Calculated properties

* Ge5Te4Se [I4/mmm]: r2SCAN+rVV10 states at Fermi level with spin-orbit coupling 0.008 per eV per atom
* LiReO₃ [R3c]: DFT-r2SCAN states at Fermi level with spin-orbit coupling 0.40 per eV per atom